Simulation summary

rhombohedral Sr2LaNbO6 (R-3, rhombohedral) by DFT-PBEsol -> formation energy from the elements -3.08 eV atom⁻¹
cubic LiTiRhPb (F-43m, cubic) by DFT-PBEsol -> formation energy from the elements -0.43 eV atom⁻¹
tetragonal AgMg2GaO4 (I-42m, tetragonal) by DFT (LDA) (remark: doubtful: it includes the strain energy of another functional's geometry) -> formation energy from the elements -2.10 eV atom⁻¹
tetragonal CaNi2Zn2 (I4/mmm, tetragonal) by PET-OMat-S (machine-learned potential) -> formation energy from the elements -0.22 eV atom⁻¹